PBEsol predicts that Ta11LiSi24 (C2) has a G of 138 GPa and an elastic modulus of 331 GPa.

r2SCAN predicts that Cu3AsSe3S (Cm) has an enthalpy of formation of -0.21 eV atom⁻¹.

r2SCAN gives Zr5InPb3 (P63/mcm) a γ (most stable face and termination) of 0.83 J/m^2 and a work function of the most stable termination of the lowest-energy surface of 4.41 eV.

r2SCAN+rVV10 predicts that Nb6PbTe8 (P-3) has a volume of 24.2 Å3/atom.

r2SCAN gives KPd4Se2 (Cmmm) an enthalpy of formation of -0.49 eV atom⁻¹.

r2SCAN gives the (001) surface of Ag2TeO4 (C2/c) an E_surf of 0.63 J/m^2.

r2SCAN+rVV10 gives a (010) slab of potassium metazirconate (K2ZrO3) (Pnma) an E_surf of 0.58 J/m^2.

r2SCAN+rVV10 gives anglesite (lead sulphate) a net spin moment of 0.00 μB/atom.

r2SCAN+rVV10 predicts that Sc5SbTe5 (C2/m) has a lowest formation energy of an AB + BA antisite defect pair of 0.41 eV.

r2SCAN+U+rVV10 gives pyrochroite manganous hydroxide (P-3m1) an E_exf per unit area of 37.7 meV Å⁻².

PBEsol gives a dilute Se solute in HfTaN2 (Pbcm) a heat of solution of selenium on the nitrogen sublattice of 3.41 eV, an enthalpy of solution of Se substituting for N at the solubility limit of 4.60 eV and a misfit volume of substitutional selenium on the nitrogen sublattice of 14.4 Å3.

r2SCAN gives a (101) slab of Al8NiSi7O28 (P1) (remark: may be polar) an E_surf of 1.39 J/m^2.

revTPSS predicts that PrMg5 (P6/mmm) has an enthalpy of formation of -0.06 eV atom⁻¹.

HSE06 gives Pt2Lu2O7 (Fd-3m) a computed min. direct gap of 3.87 eV, a computed band gap with SOC of 3.29 eV, a ρ_calc of 11.10 g/cm³ and an E_compound − E_competing phases of -134 meV atom⁻¹.

r2SCAN+rVV10 gives BaBiO4B (Pnma) a net spin moment of 0.00 μB/atom.

r2SCAN predicts that In2Au2Ba (Pnma) has a net spin moment of 0.00 μB/atom.

LDA predicts that Ni2W (Immm) has a G of 120 GPa and an elastic modulus of 318 GPa.

r2SCAN gives AlCuTeSe (Cc) an ε∞ (r2SCAN) of 7.88.

r2SCAN gives NpMg3N4 (P2/c) a maximum on-site magnetic moment of 1.09 μ_B, a magnetic polarization J of 0.00 T and an energy advantage of parallel spin alignment over the best alternative arrangement of -12 meV per magnetic atom.

HSE06 predicts that BaAgP (P63/mmc) has a computed min. direct gap of 1.10 eV, a ρ_calc of 5.84 g/cm³ and an E_compound − E_competing phases of -70 meV atom⁻¹.

r2SCAN gives AlNaP2S6 (Fdd2) a volume of 23.6 Å3/atom.

HSE06 predicts that Mg4ZnSe5 (R3m) has a computed min. direct gap of 3.01 eV and a computed band gap with SOC of 2.87 eV.

HSE06 gives Ag2Zn2W2O9 (P-3c1) a net spin moment of 0.00 μB/atom.

r2SCAN gives a (20-21) slab of OsHfGe (P-62m) an E_surf of 2.01 J/m^2.

r2SCAN+D4 predicts that Bi4CdSe7 (P-3m1) (no spin) has an enthalpy of formation of -0.48 eV atom⁻¹.

r2SCAN predicts that ZnMgGeS4 (I-4) has a donor level depth EC − ED (hydrogenic model) of 71.8 meV, a donor Bohr radius of 13.0 angstrom and an ε_static (point-charge screening) of 7.8.

r2SCAN+rVV10 predicts that In2CrTe4 (P-3m1) has a ρ_calc of 5.71 g/cm³, an E_compound − E_competing phases of 38 meV atom⁻¹, an E_coh per atom of 3.12 eV atom⁻¹ and a DOS at the Fermi level of 0.30 per eV per atom.

r2SCAN predicts that zircon-type scandium orthoarsenate (I4_1/amd) has an enthalpy of formation of -2.47 eV atom⁻¹.

HSE06 gives Tl2SnTe3 (Pnma) a computed band gap of 0.79 eV.

r2SCAN predicts that a (111) slab of Al8Cu4Dy (I4/mmm) has an E_surf of 1.30 J/m^2.

r2SCAN gives FeCo3Al2 (P-3m1) a G of 118 GPa and an elastic modulus of 294 GPa.

r2SCAN predicts that MgRbBO3 (P2_13) has an enthalpy of formation of -2.62 eV atom⁻¹.